Compound	Space group	Case	Theory	Remark	Result
Mg₃Zn₃TeS₂Se₃	P31m, No. 157	-	PET-OMat-S (machine-learned potential)	-	energy of formation -0.95 eV per atom
Sr2ZrPbO6	P4/mmm	on the lattice of Ba2ZrPbO6	DFT-LDA	-	bulk modulus 130 GPa
Eu₃Ru₆Al₂	Im-3m, No. 229	-	PBE+U	-	net moment 2.06 μB per atom
YSc3In2N6	Cm	-2.25% uniaxial strain along [100]	DFT (PBE)	-	calculated band gap 0.97 eV
ordered GeS₀.₂₅Se₀.₇₅	P2₁, No. 4	-1.2% uniaxial strain parallel to [010]	HSE06@PBE	-	calculated smallest direct gap 1.488 eV
ordered Ge₀.₅Si₀.₅O₂	Cmmm, No. 65	-1.5% equibiaxial strain in (001)	DFT-LDA	-	static permittivity 11.2
Bi4PO4I	C2/m	-	SevenNet-0 (machine-learned potential)	without LO-TO splitting	top optical phonon 417 cm⁻¹
Cu₄InAu₃Sn₄	P4mm, No. 99	+1.6% equibiaxial strain in (001)	DFT (PBE)	-	lattice constant a 4.355 Å; lattice constant c 12.58 Å; density 9.983 g/cm³; mean distance to the nearest neighbour 2.733 Å; shortest distance from Au to its first shell of neighbours 2.697 Å; longest distance from Au to its first shell of neighbours 3.251 Å
Zn₃Al₂Ge₃N₈	Cmm2, No. 35	-	DFT (PBEsol)	-	density of states within about 0.4 eV of the Fermi level 0.026 states/eV per atom
Pb2GaSbO6	P4/mmm	-1% biaxial strain in the (100) plane	DFT (PBEsol)	-	energy relative to the unstrained cell 2.478 meV/atom; mean in-plane stress, positive in tension -3.248 GPa
ordered Ge₀.₂Si₀.₈C	I-4m2, No. 119	lattice parameters set to SnSi₄C₅ values	PBE0	-	calculated band gap 2.93 eV
SnCaHf₂O₆	Amm2, No. 38	-	SevenNet-0+D3(BJ) (machine-learned potential)	without LO-TO splitting	top optical phonon 762 cm⁻¹